Computed values

one Ti adatom on freestanding monolayer h-BN with a ring vacancy of six atoms whose 6 edge atoms each bear one H, activated state for permeation through the membrane | r2SCAN+rVV10 (remark: an electronic state is unsure) | out-of-plane distance from the center plane of the sheet: 0.13 Å | Bader charge on the Ti atom: 0.95 e | μ_Ti (Hirshfeld): 1.77 Bohr magnetons | total magnetization: 2 Bohr magnetons | shortest Ti–H interatomic distance: 1.83 Å | shortest Ti–B interatomic distance: 2.16 Å
CO₂ adsorbate on the Ti-terminated face of bare TiN(111), associative (non-dissociative) adsorption at 1.08 nm⁻² | vdW-DF2 (remark: the program warned about an electronic state; at best metastable, as a reacted form is lower in r2SCAN+rVV10) | shortest C-Ti bond length between adsorbate and surface: 2.17 Å
In-Zn-O in the amorphous phase (In:Zn at. ratio 1:5), Zn atom (bonded to 4 O; 1.98 Å from the defect) at an O vacancy (charge +2; the missing O was bonded to 4 Zn; nearest metals Zn at 2.0 Å, Zn at 2.4 Å, Zn at 2.4 Å, Zn at 2.5 Å and Zn at 3.2 Å) | HSE06 on r2SCAN geometries (remark: such values missed their lab check; a learned potential made the glass; includes a lasting rearrangement of the glass; the sign means little, as η is near 1) | C_Q (e²qQ/h) of ⁶⁷Zn: 15.8 MHz
clean Co(0001), reaction MoO2Cl2 → MoO2Cl* + Cl* at a full inhibitor layer of (dimethylamino)trimethylsilane (bound by SiMe3(NMe2) → SiC5H14N* + ½ H2; 2.0 per nm²), less one molecule per cell,, surface cell area 1.47 nm² | optB88-vdW//r2SCAN+rVV10 (remark: not checked against measurements) | reaction energy with the products still adsorbed, referenced to the separated reactants: -3.08 eV
H_i near the a-HfO₂/1L-MoS₂ interface, 4.3 Å deep in the a-HfO₂ layer measured from interface 1, with bonds to 1 Hf and 1 O when charged +1, and to 2 Hf when charged -1 | HSE06+D3(BJ) (remark: one site in one model; a metastable level; its depth differs with its charge; this method missed its lab check) | defect level (0/-1) above the valence band edge of monolayer MoS₂: 0.78 eV | transition level below conduction band of monolayer MoS2 (0/-1): 1.34 eV | (0/-1) charge transition level above the a-HfO₂ VBM: 1.63 eV | energy from the 0/-1 transition level up to the amorphous HfO₂ CBM: 3.92 eV
gas-phase protolysis Ir(acac)(cod) + N2H4 → Ir(NH2NH)(cod) + Hacac, Hacac: acetylacetone (enol), acac: acetylacetonate, cod: 1,5-cyclooctadiene | transition-state theory with Eckart tunneling on ωB97M-V//ωB97X-D3(BJ) (remark: this method missed its lab check on rates) | base-10 logarithm of the limiting high-pressure rate constant k∞ in cm³ molecule⁻¹ s⁻¹ at 100 °C: -26.1 | base-10 logarithm of the limiting high-pressure rate constant k∞ in cm³ molecule⁻¹ s⁻¹ at 200 °C: -23.7 | base-10 logarithm of the limiting high-pressure rate constant k∞ in cm³ molecule⁻¹ s⁻¹ at 300 °C: -22.1 | base-10 logarithm of the limiting high-pressure rate constant k∞ in cm³ molecule⁻¹ s⁻¹ at 400 °C: -20.9
gaseous WS3, name: tungsten trisulfide | binary-encounter-Bethe (BEB) theory on Hartree-Fock orbitals with an ωB97M-V threshold (remark: not checked against measurements; Hartree-Fock's electronic state may differ from DFT's) | peak electron-impact TICS: 15.6 Å² | electron energy E_max at peak ionization cross section: 61 eV
organosilica glass (SiCOH) with Si:CH3 = 3:2 (model composition Si₂₇C₁₈O₄₅H₅₄), reaction Si-CH3 + CH3OH → Si-OCH3 + CH4 of one molecule with one Si-CH3 bond, lowest-lying among such bonds considered | r2SCAN on r2SCAN+rVV10 geometries (remark: the same calculation in r2SCAN+rVV10 missed its lab check on reaction energies; the glass is a bond-switching model) | ΔE_rxn (vs. free molecule + empty glass, by-product removed to the gas phase, negative = favourable): -1.34 eV
the aqueous cleavage of the Si-Sb bond of SiH2(OH)-SbH2 (a cluster model of antimony-doped silicon) by OH⁻, 3 further explicit waters, etchant at 1 mol/L, associative path | ωB97M-V/C-PCM//B3LYP-D4 (remark: this method missed its lab check; in ωB97M-V/SMD it lies below a neighboring minimum, so is no barrier from that side) | Gibbs free energy of TS2 (Si–Sb bond cleavage) relative to the separated reactants at 25 °C: -17.5 kJ mol⁻¹
elementary step SiH₂F* + * → SiHF* + H* on Ir(211) | RPBE//rev-vdW-DF2 (remark: not checked against measurements; a pose with a barely broken bond is lower) | reaction energy with each species adsorbed separately: -1.35 eV
TaP (tantalum phosphide) [I4₁md], freestanding 1.74-nm-thick (112)-oriented thin film, asymmetric slab of 16 atomic layers, Ta-terminated top surface | PBEsol on rescaled r2SCAN geometries (remark: functionals differ widely on its moments) | N(EF): 0.361 states/(eV atom)
removal of the CH₃C(O)CHC(CH₂)O ligand from adsorbed Ru(CH₃C(O)CHC(CH₂)O) on Ru(10-15) to form Ru* + CH₃C(O)CHC(CH₂)O* | r2SCAN+rVV10//rev-vdW-DF2 (remark: the same calculation in rev-vdW-DF2 missed its lab check; no saddle, and the path may rise further) | peak energy of the proposed reaction pathway with respect to the adsorbed reactant: 1.11 eV
bare (100)-oriented silicon surface with asymmetric dimers in a primitive (2×2) pattern, I atom (bonded to Si of the surface; one of 2 alike) of reacted SiI4 (split into I2Si (on Si) and 2 × I (on Si)), coverage 0.85 × 10¹⁴ cm⁻² | r2SCAN on r2SCAN+rVV10 geometries (remark: other products may be lower) | Bader effective charge of iodine in the ground state: -0.53 e | Q_Bader of I (final state, incl. core-hole charge): 0.07 e | Bader electrons gained by the adsorbate upon core-hole creation (overestimates the charge transfer): 0.29 | highest minus lowest initial-state I 3d5/2 core-level shift (CLS) among like atoms: 0.22 eV
a free-standing (011) film of 8 cation layers cut from antipolar orthorhombic (Pbca) HfO2, indexed on a 10.0 × 5.2 × 5.0 Å cell, with 3 H2O taken up on each face per 72 Å² cell | one-shot HSE06 on r2SCAN+rVV10 orbitals and geometries (remark: the same calculation in r2SCAN+rVV10 missed its lab check) | surface energy per unit area (mean of both faces, relative to the crystal and free H2O at 0 K): 0.49 J/m² | E_ads per H₂O on the clean slab (negative if exothermic): -1.925 eV
one adsorbed Rh atom at an A-type step (square microfacet) of Rh(111) with an alternating Rh–Ru step edge | r2SCAN+rVV10 (remark: the slab's magnetism may be an artefact; the added element's arrangement is assumed) | step-foot site energy referenced to the terrace: -1.263 eV
the gas-phase dissociative electron attachment e⁻ + SnH(OMe) → SnH + OCH3⁻ | ωB97M-V//ωB97X-D3(BJ) (remark: not checked against measurements) | minimum energy thermochemically required for the reaction at 0 K: 1.75 eV
hexagonal layered GaN with the atomic layers fixed flat, +2% biaxial strain relative to the wurtzite phase's (0001) plane | HSE06 on r2SCAN+rVV10 geometries (remark: this method missed its lab check) | calculated E_gap: 2.95 eV
amorphous In-Ga-Zn oxide (In:Ga:Zn = 1:1:2), Zn atom (bonded to 5 O at 1.92 to 2.44 Å), defect-free, quenched sample 2 | r2SCAN with semicore states (remark: such values missed their lab check; a learned potential made the glass) | C_Q (e²qQ/h) of ⁶⁷Zn: 21.9 MHz
β-Si3N4(0001) with 6.0 OH and 6.0 NH per nm², reaction O-H* + Ru(PhEt)(Et-chd) → O-Ru(Et-chd)(PhEt·H)* (Ru(PhEt)(Et-chd) = (1-ethyl-1,4-cyclohexadiene)(ethylbenzene)ruthenium), 1.50 nm² cell | r2SCAN+rVV10 (remark: not checked against measurements; the slab has a lower form) | reaction energy with the products still adsorbed, referenced to the separated reactants: -0.21 eV
gaseous Zn(NH2), name: amidozinc | binary-encounter-Bethe (BEB) theory on Hartree-Fock orbitals with an ωB97M-V threshold (remark: not checked against measurements) | total electron-impact ionization cross section Q_ion(10 eV): 0.318 Å² | total electron-impact ionization cross section Q_ion(12 eV): 0.804 Å² | total electron-impact ionization cross section Q_ion(15 eV): 1.55 Å² | total electron-impact ionization cross section Q_ion(20 eV): 2.68 Å² | total electron-impact ionization cross section Q_ion(30 eV): 4.23 Å² | total electron-impact ionization cross section Q_ion(50 eV): 5.53 Å²
the gas-phase dissociation CoCp(CO)(N2) → CoCp(CO) + N2 | ωB97M-V//ωB97X-D3(BJ) (remark: not checked against measurements; a ground state's spin is unsure) | BDE at 0 K: 0.07 eV
intermediate in the aqueous oxidation of the Si-Si bond of SiH(OH)-SiH2 in the ring SiH(OH)(SiH2)4 (a cluster model of amorphous silicon) by peracetic acid, 3 further explicit waters, etchant at 1 mol/L, multistep oxidation; at this point: adduct | B3LYP-D4/C-PCM | Si–Si distance to the leaving group: 2.365 Å
gas-phase dissociative electron attachment e⁻ + Si(OMe)3(O2CH) → Si(OMe)3⁻ + O2CH | B2GP-PLYP-D3(BJ)//ωB97X-D3(BJ) (remark: not checked against measurements) | minimum energy thermochemically required for the reaction at 0 K: 4.33 eV
gas-phase dissociation LaCl3(OMe2) → LaCl3 + Me2O | B2GP-PLYP-D3(BJ)//ωB97X-D3(BJ) (remark: not checked against measurements) | BDE at 0 K: 1.31 eV
an isolated pair of neutral Li and Sr atoms, lowest electronic state found, head-on collision, by centre-of-mass energy | scalar-relativistic PBE0 (remark: not checked against measurements) | minimum internuclear distance at a collision energy of 1 eV: 2.370 Å | minimum internuclear distance at a collision energy of 3 eV: 1.857 Å | minimum internuclear distance at a collision energy of 10 eV: 1.377 Å | minimum internuclear distance at a collision energy of 30 eV: 1.053 Å | minimum internuclear distance at a collision energy of 100 eV: 0.729 Å | minimum internuclear distance at a collision energy of 300 eV: 0.499 Å
Si₂Cl₆ on the Co/Si-terminated (100) surface of CoSi | detailed balance with unit sticking on optB88-vdW//rev-vdW-DF2 (remark: the same calculation in rev-vdW-DF2 missed its lab check on binding energies; some starts fell apart, so it may be short-lived) | base-10 logarithm of the desorption rate constant in s⁻¹ at 200 °C: -0.4 | base-10 logarithm of the desorption rate constant in s⁻¹ at 300 °C: 2.7 | base-10 logarithm of the desorption rate constant in s⁻¹ at 400 °C: 4.8
Nb₅Ga₁₃ [Cmmm], crystal structure from r2SCAN, cell edges c, a, b in order of increasing length | PBEsol | specific Sharvin conductance, (111) plane: 0.286 ×10¹⁵ S/m²
clean Mo(110), methoxytrimethylsilane adsorbed, surface cell area 1.12 nm², p = 10 Pa | transition-state theory on r2SCAN+rVV10 | base-10 logarithm of the equilibrium fractional coverage of the intact adsorbate at 250 °C, without reactions: -4.1
a-In–Ga–Zn–O with cation ratio In:Ga:Zn = 2:1:2, In atom (bonded to 5 O; 3.78 Å from the defect) at interstitial H (charge +1; as a hydroxyl; nearest metals In at 2.6 Å, In at 2.7 Å, Zn at 2.7 Å, Zn at 2.8 Å and Zn at 3.0 Å) | LAK on r2SCAN geometries (remark: such values missed their lab check, which had only other elements; a learned potential made the glass; the sign means little, as η is near 1) | ¹¹⁵In NMR quadrupolar coupling parameter C_Q: 246 MHz
gas-phase dissociation PtMe3 → PtMe2 + CH3 | B2GP-PLYP-D3(BJ)//ωB97X-D3(BJ) (remark: not checked against measurements) | BDE at 0 K: 1.20 eV
saddle point for H migration into the Pt(111) surface, H coverage 2.1 atoms/nm², between the most stable subsurface sites at depths of up to 2.15 Å and 2.15–4.3 Å | rev-vdW-DF2 | h_H above the clean-surface top atomic plane: -2.27 Å | shortest d(H–Pt): 1.73 Å | H Bader charge: 0.01 e
the gas-phase dissociation Si(GeH3)F3⁻ → Si(GeH3)F2 + F⁻ | ωB97M-V//ωB97X-D3(BJ) (remark: not checked against measurements) | energy change on dissociation at 0 K: 3.55 eV